Simulation summary

Task: estimate the rev-vdW-DF2//r2SCAN+rVV10 result for the etch reaction MgCl2(s) + 2 CH3CN(g) → MgCl2(CH3CN)2(g) of bulk solid phase of MgCl2 (R-3m) (remark: only r2SCAN+rVV10 has a lab check's verdict).
Answer: overall reaction energy per atom removed 0.63 eV

Task: estimate the HISS result for N on O's site in amorphous InGaZnO4 (at an O site originally bonded to Ga at 1.89 Å, Zn at 1.95 Å, In at 2.12 Å) (remark: a learned potential made the glass; not checked against measurements, and a related check on crystals missed; one site in one model).
Answer: reaction energy of filling the O vacancy (negative if favourable) (from ½N2, charge 0 when empty and -1 when filled, Fermi level at the conduction band minimum) -0.90 eV and reaction energy of filling the O vacancy (negative if favourable) (from ½N2, charge +2 when empty and -1 when filled, Fermi level at the conduction band minimum) -1.52 eV

Task: estimate the r2SCAN+rVV10 result for Ca-Hf co-doped wurtzite GaN with 16.7% Ca and 16.7% Hf on the cation sites ((0001) film at 0% biaxial strain, one quasi-random Ga32Ca8Hf8N48 cell).
Answer: effective coordination number of Ga 3.9, mean bond length of Ga 1.962 Å, effective coordination number of Ca 4.0, mean bond length of Ca 2.287 Å, effective coordination number of Hf 4.0 and mean bond length of Hf 2.048 Å

Task: estimate the LAK on r2SCAN geometries result for an O atom (bonded to 1 In and 3 Zn; 2.62 Å from the defect) at an O vacancy holding one H (charge -1; as H on metal; the missing O was bonded to 3 In and 1 Zn; nearest metals Zn at 1.8 Å, In at 1.8 Å, In at 2.2 Å, Zn at 2.9 Å and In at 3.2 Å) in amorphous In-Zn oxide (In:Zn = 2:1) (remark: such values missed their lab check; a learned potential made the glass; it may ionize in a larger cell; metals trap two of the electrons, and in HSE06 such forms are almost never as stable as charge +1; the sign means little, as η is near 1).
Answer: quadrupole coupling C_Q of ¹⁷O -1.91 MHz

Task: estimate the PBE0-D3(BJ)//ωB97X-D3(BJ) result for gaseous HfCl4(CO) (name: carbonyltetrachlorohafnium) (remark: not checked against measurements).
Answer: vertical ionization energy 11.14 eV, adiabatic ionization energy 10.43 eV, vertical electron affinity 1.04 eV, adiabatic electron affinity 2.04 eV and anion vertical detachment energy 2.96 eV

Q: What does transition-state theory on rev-vdW-DF2//r2SCAN+rVV10 give for tetraisopropoxohafnium adsorbed on a full inhibitor layer of acetylacetone (enol) (bound by Hacac → C5H7O2* + ½ H2; 2.7 per nm²) on bare Cu(111) (1.48 nm² cell) (remark: not checked against measurements; the inhibitors move aside, over an unknown barrier; with estimated vibrations)?
A: The log10 of the rate constant of molecular desorption in s⁻¹ (150 °C) is 12.0.

Q: What does HSE06//r2SCAN+rVV10 give for the removal of one surface atom as ZnF2(g) on wurtzite ZnO(0001) surface, pre-fluorinated with 5.6 bridging F per nm², onto which 1.8 HF per nm² have been adsorbed (1.08 nm² cell) (remark: not checked against measurements; a rebuilt layer, which a real surface needn't reach; an upper bound; the polar slab has an unscreened field)?
A: The removal energy (at the easiest site found, with any ligands taken from the surface) is 3.37 eV.

Task: estimate the r2SCAN+rVV10 result for a free-standing (001) film of 6 cation layers cut from polar orthorhombic (Pca21) ZrO2 (polar axis c, bare, faces named by its polarization as cut) (remark: not checked against measurements; the film left that phase as it relaxed, and what it became depends on the search).
Answer: spacing between cation layers 1 and 2 (counted from the polarization's positive face) 2.738 Å, spacing between cation layers 2 and 3 (counted from the polarization's positive face) 2.619 Å, spacing between cation layers 3 and 4 (counted from the polarization's positive face) 2.647 Å, spacing between cation layers 4 and 5 (counted from the polarization's positive face) 2.597 Å and spacing between cation layers 5 and 6 (counted from the polarization's positive face) 2.740 Å

Task: estimate the rev-vdW-DF2//r2SCAN+rVV10 result for CF2 adsorbed on Cl-terminated Ge(100)-(2×1) with one Cl per dimer atom (coverage 0.78 per nm², intact) (remark: not checked against measurements; distant slab atoms move, so it may depend on the cell's size; at best metastable, as a reacted form is lower in r2SCAN+rVV10; a bond of the surface opens).
Answer: adsorption energy (negative if bound) -0.89 eV

Task: estimate the ωB97M-V//ωB97X-D3(BJ) result for gaseous Mo(CO)(NO) (name: carbonyl(nitrosyl)molybdenum) (remark: not checked against measurements; the double hybrid and the other functionals disagree; spin-contaminated; not a one-electron transition, so may not be a spectrum's first strong band).
Answer: anion vertical detachment energy 1.20 eV

Q: What does RPBE ΔSCF on r2SCAN+rVV10 geometries give for a Cl atom (bonded to 3 Ir of the surface) of reacted ClF3 (split into Cl (on Ir) and 3 × F (on Ir)) on Ir(111) slab with a p(2×2) array of O adatoms in threefold fcc positions (¼ monolayer) (coverage 0.98 per nm²) (remark: not checked against measurements; other products may be lower)?
A: The core-level Cl 2p3/2 binding-energy shift (relative to Cl bonded to 3 F in gaseous ClF3, after adding the adsorbate-free surface's work function) is -8.89 eV.

Q: What does transition-state theory on ωB97M-V//r2SCAN+rVV10 give for the reaction N-H* + Hf(OtBu)4 → N-Hf(OtBu)3* + tBuOH (Hf(OtBu)4 = tetrakis(tert-butoxo)hafnium) on AlN(0001) with θ(NH2) = 0.75 and θ(NH3) = 0.25 per top-layer Al atom (1.00 nm² cell, gas at 10 Pa) (remark: r2SCAN+rVV10 missed its lab check on sticking probabilities; crowded by its periodic images; the polar slab has an unscreened field)?
A: The Arrhenius activation energy of the reaction from the adsorbed state (250 °C) is 0.97 eV, the log10 of the rate constant of the reaction from the adsorbed state in s⁻¹ (250 °C) is -1.2, the log10 of the reverse rate constant in s⁻¹ (250 °C) is 12.7 and the log10 of the reaction probability per collision (250 °C) is -9.2.